DFT results

r²SCAN+rVV10 gives the band of the O-H stretch of OH bonded to Si (2 modes per cell) at the reacting site before the step O-H* + SiMe3Cl → O-SiMe3* + HCl on a-SiO2 with 4.1 surface OH sites per nm² (1.5 nm² cell) (remark: such values missed their lab check in r2SCAN+rVV10; one small patch, and a learned potential made the glass) an ω_harm (lowest mode of the band) of 3844 cm⁻¹ and a maximum harmonic wavenumber among the band's modes of 3850 cm⁻¹.
r²SCAN+rVV10 gives the band of the rock of NH2 bonded to Al (mixed with the wag of NH2 bonded to Al; rock of NH3 bonded to Al; the highest in wavenumber of 3 such; 5 modes per cell) on AlN(0001) with 0.75 ML NH2 and 0.25 ML NH3 on the top-layer Al atoms (1.0 nm² cell) (remark: the slab has an unscreened polarization field) an ω_harm (lowest mode of the band) of 812 cm⁻¹, a maximum harmonic wavenumber among the band's modes of 859 cm⁻¹, a harmonic frequency ω seen with the IR field perpendicular to the surface plane of 836 cm⁻¹ and a harmonic wavenumber for an electric field parallel to the surface of 813 cm⁻¹.